{"formula": "Ge (germanium)", "case": "As_{Ge}", "xc": "HSE06", "remark": "shallow levels aren't counted", "only thermodynamically stable charge state [e]": 1}
{"formula": "tetragonal germania", "case": "v_{O}", "xc": "HSE06", "μ_spin(q = +2) [μB]": 0, "μ_spin(q = 0) [μB]": 0}
{"formula": "NiₓMg₁₋ₓMoO₄ (x = 0.25)", "sg": "P2/c, No. 13", "case": "random solid solution", "xc": "r2SCAN+U", "volume per atom [Å^3/atom]": 10.8}
{"formula": "Sr5Ge2N6", "sg": "C2/c", "case": "Sb on Ge's site, in equilibrium with the phases into which the crystal would decompose", "xc": "r2SCAN with HSE06 band edges", "remark": "further charges may be stable", "formation energy (E_F = E_g/2) [eV]": 3.05}
{"formula": "rock-salt niobium monocarbide", "sg": "Fm3̄m, No. 225", "case": "dilute Ga impurity", "xc": "r2SCAN", "remark": "it replaces Nb", "enthalpy of solution at saturation [eV]": 2.54, "solute relaxation volume [Å³ per solute atom]": -1.1}
{"formula": "Sr2SnS5", "sg": "P21212", "case": "(041) surface, ending in S (out of SnS5) over Sr4S3, 2 S, SnS4 (out of SnS5) and Sn", "xc": "r2SCAN", "Δz of surface S (positive away from the slab center) [angstrom]": -0.07}
{"formula": "tetragonal Ruddlesden–Popper La4310(001) surface", "case": "outermost layer O, subsurface La, NiO₂ and LaO", "xc": "r2SCAN", "average surface formation energy [J m⁻²]": 1.10, "average tensile surface stress (τ_11 + τ_22)/2 [N/m]": 3.5}
{"formula": "PdBi₂CaO₆(101̄4) surface", "sg": "R3, No. 146", "case": "outermost layer O, subsurface 2 O and, on the other side, outermost layer O, subsurface O, O and 2 Bi", "xc": "r2SCAN", "average surface formation energy [J m⁻²]": 0.86, "unoccupied surface-state position below the conduction band edge [eV]": 1.03, "average tensile surface stress (τ_11 + τ_22)/2 [N/m]": 0.6}
{"formula": "Be₂ZnS₃", "sg": "Fdd2, No. 43", "case": "v_{Zn}, defect formation energy minimized over growth conditions", "xc": "r2SCAN with HSE06 band edges", "remark": "further charges may be stable", "formation energy (E_F = E_g/2) [eV]": 0.86}
{"formula": "GeₓPb₁₋ₓSe (x = 0.938)", "sg": "Pnma, No. 62", "case": "random solid solution", "xc": "HSE06", "calculated E_g (with SOC) [eV]": 1.36}
{"formula": "Ta₂Nd₂O₇Cl₂(100) surface", "sg": "C2/m, No. 12", "case": "outermost layer Cl (out of OCl), subsurface Nd, O (out of OCl) and O, from the bulk band edges", "xc": "HSE06", "remark": "4f levels left out", "ionization potential [eV]": 8.82}
{"formula": "(VₓNb₁₋ₓ)₂B₃ (x = 0.75)", "sg": "Cmcm, No. 63", "case": "random solid solution", "xc": "r2SCAN", "volume per atom [Å^3/atom]": 8.7}
{"formula": "α-boron(101̄1) surface", "case": "outermost layer B, subsurface B and 2 B", "xc": "r2SCAN", "surface energy per unit area [J m⁻²]": 2.49}
{"formula": "MnBa₂S₃(101) surface", "sg": "Pnma, No. 62", "case": "outermost layer Ba, subsurface 2 S and BaS", "xc": "r2SCAN+rVV10", "surface energy per unit area [J m⁻²]": 0.70}
{"formula": "ZrY₂CaO₆(112̄0) surface", "sg": "R3, No. 146", "case": "outermost layer O, subsurface 2 O, from the bulk band edges", "xc": "r2SCAN", "CBM depth below vacuum [eV]": 1.30}
{"formula": "CdCuAgGeSe₄(101) surface", "sg": "I4̄, No. 82", "case": "outermost layer half a layer of Cd, subsurface Se, from the bulk band edges", "xc": "r2SCAN+rVV10", "CBM depth below vacuum [eV]": 4.97}
{"formula": "Ba₂Si₃O₈ (dibarium trisilicate)", "sg": "P2₁/c, No. 14", "case": "v_{Ba}[0], 4e site (0.08, 0.23, 0.11), under Ba-rich conditions", "xc": "r2SCAN", "formation energy E_f [eV]": 11.14}
{"formula": "TaCsB₂O₆", "sg": "Pmn2₁, No. 31", "case": "Csᵢ", "xc": "r2SCAN with HSE06 band edges", "remark": "further charges may be stable", "zero-phonon line energy E_ZPL for capture of a hole by the defect with charge 0 [eV]": 4.48, "relaxation energy for hole capture in charge state 0 [eV]": 0.60, "average phonon energy for hole capture in charge state 0 [meV]": 110, "classical NMP hole-capture barrier (initial charge state 0) [eV]": 6.34, "E_em (radiative h⁺ capture, initial charge 0) [eV]": 3.89, "spectral width of the emission at T = 300 K (h⁺ capture, initial q = 0) [eV]": 0.61}
{"formula": "SrZrO₃ (SZO)", "sg": "Cmcm, No. 63", "case": "(001) surface plane, outermost layer Sr₂O₂, subsurface O, from the bulk band edges", "xc": "HSE06", "ionization potential [eV]": 4.97}
{"formula": "ordered W₀.₅Mo₀.₅S₂", "sg": "Cmm2, No. 35", "case": "Sᵢ, defect formation energy minimized over growth conditions", "xc": "r2SCAN+rVV10 with HSE06 band edges", "remark": "further charges may be stable", "formation energy (E_F = E_g/2) [eV]": 2.77}
{"formula": "Ir₂Ca₂B", "sg": "Immm, No. 71", "xc": "r2SCAN", "Ir–B nearest-neighbor distance [angstrom]": 2.12, "Ca–Ir nearest-neighbor distance [angstrom]": 2.97}
{"formula": "Rb2PtCl6", "sg": "Fm-3m", "case": "Rb vacancy, in the growth that favours it most", "xc": "r2SCAN+rVV10 with HSE06 band edges", "remark": "further charges may be stable", "formation energy (E_F = E_g/2) [eV]": 2.21}
{"formula": "SnScAgS₄(001) surface", "sg": "Imma, No. 74", "case": "outermost layer Ag, subsurface 2 S, from the bulk band edges", "xc": "HSE06", "CBM depth below vacuum [eV]": 5.07}
{"formula": "larnite (C2S)", "case": "Hᵢ, defect formation energy minimized over growth conditions", "xc": "r2SCAN with HSE06 band edges", "E_form at the VBM (q = +1) [eV]": -1.88, "E_form at the VBM (q = -1) [eV]": 6.23}
{"formula": "monoclinic barium iridate(201̄) surface", "sg": "C2/m, No. 12", "case": "outermost layer 2 O (out of IrO₂), subsurface Ir", "xc": "r2SCAN", "WF [eV]": 4.52}
{"formula": "ullmannite-type IrBiSe", "case": "N_{Se}", "xc": "r2SCAN with HSE06 band edges", "zero-phonon line energy E_ZPL for capture of a hole by the defect with charge -1 [eV]": 0.66, "relaxation energy for hole capture in charge state -1 [eV]": 0.52, "average phonon energy for hole capture in charge state -1 [meV]": 9, "lower bound to the Huang-Rhys S factor for hole capture at a centre in charge state -1": 57.9, "classical NMP hole-capture barrier (initial charge state -1) [eV]": 0.01}
{"formula": "Cu₂V₀.₅As₁.₅O₇", "sg": "C2/c, No. 15", "case": "random solid solution", "xc": "r2SCAN", "site-averaged size of the atomic-sphere spin moment on copper [μB]": 0.69}
{"formula": "B2 GaCo", "sg": "Pm3̄m, No. 221", "case": "dilute Ba impurity", "xc": "r2SCAN", "remark": "it replaces Ga; with a chemical potential of -0.38 eV for the replaced atom", "solution energy relative to the elemental solute [eV]": 5.73}
{"formula": "A15 Nb₃Te(100) surface", "case": "outermost layer Nb, subsurface Nb₂Te", "xc": "r2SCAN", "WF [eV]": 3.70}
{"formula": "CoTi₂(111) surface", "sg": "Fd3̄m, No. 227", "case": "outermost layer Co, subsurface 3 Ti", "xc": "r2SCAN", "WF [eV]": 3.97}
{"formula": "H-type La2Si2O7", "sg": "P-1", "case": "C on O's site, site 2i at 0.3 0.9 0.98", "xc": "HSE06", "remark": "further charges may be stable", "zero-phonon line energy E_ZPL for capture of a hole by the defect with charge -1 [eV]": 3.50, "relaxation energy for hole capture in charge state -1 [eV]": 2.05, "average phonon energy for hole capture in charge state -1 [meV]": 46, "lower bound to the Huang-Rhys S factor for hole capture at a centre in charge state -1": 45.0, "classical NMP hole-capture barrier (initial charge state -1) [eV]": 0.26, "E_em (radiative h⁺ capture, initial charge -1) [eV]": 1.45}
{"formula": "MnV₃P₄O₁₆(010) surface", "sg": "Pm, No. 6", "case": "outermost layer 2 O, subsurface V₂P₂O₄ and, on the other side, outermost layer 2 O, subsurface MnVP₂O₄", "xc": "r2SCAN", "average surface formation energy [J m⁻²]": 0.45, "average tensile surface stress (τ_11 + τ_22)/2 [N/m]": -0.3}